## Si2BP (I-42d)
DD-RSH-CAM results
theoretical E_g^dir − E_g (DD-RSH-CAM): 0.00 eV

## Zn4OSe3 (P-43m)
DD-RSH-CAM with spin-orbit coupling results
theoretical E_g^dir − E_g (DD-RSH-CAM): 0.00 eV

## BiO2 (C2/c)
DD-RSH-CAM with spin-orbit coupling results
theoretical E_g^dir − E_g (DD-RSH-CAM): 0.02 eV

## Ga4GeSb2Te (I-42m)
DD-RSH-CAM with spin-orbit coupling results
theoretical E_g^dir − E_g (DD-RSH-CAM): 0.08 eV

## MgSnAsP (I212121)
DD-RSH-CAM with spin-orbit coupling results
theoretical E_g^dir − E_g (DD-RSH-CAM): 0.00 eV

## Sr2ScGaO5 (Ima2)
DD-RSH-CAM with spin-orbit coupling results
theoretical E_g^dir − E_g (DD-RSH-CAM): 0.00 eV

## ordered Mg0.75Hg0.25Te (P-43m)
DD-RSH-CAM with spin-orbit coupling results
theoretical E_g^dir − E_g (DD-RSH-CAM): 0.00 eV

## CdAl4As4S (R3m)
DD-RSH-CAM with spin-orbit coupling results
theoretical E_g^dir − E_g (DD-RSH-CAM): 0.17 eV

## Ag2CdSiTe3S (Cm)
DD-RSH-CAM with spin-orbit coupling results
theoretical E_g^dir − E_g (DD-RSH-CAM): 0.07 eV

## InSiTe3 (R-3)
DD-RSH-CAM with spin-orbit coupling results
theoretical E_g^dir − E_g (DD-RSH-CAM): 0.13 eV

## ordered Mg0.4Cd0.2Zn0.4Te (C2)
DD-RSH-CAM with spin-orbit coupling results
theoretical E_g^dir − E_g (DD-RSH-CAM): 0.00 eV

## CdHfO3 (R-3)
DD-RSH-CAM with spin-orbit coupling results
theoretical E_g^dir − E_g (DD-RSH-CAM): 0.14 eV

## Zr2(PO4)2(SeO4) (Pc)
DD-RSH-CAM with spin-orbit coupling results
theoretical E_g^dir − E_g (DD-RSH-CAM): 0.00 eV

## SrPdTeO6 (P312)
DD-RSH-CAM with spin-orbit coupling results
theoretical E_g^dir − E_g (DD-RSH-CAM): 0.05 eV

## wurtz-stannite Cu2MgSiS4
DD-RSH-CAM with spin-orbit coupling results
theoretical E_g^dir − E_g (DD-RSH-CAM): 0.00 eV

## CaMg2N2 (P-3m1)
DD-RSH-CAM results
theoretical E_g^dir − E_g (DD-RSH-CAM): 0.00 eV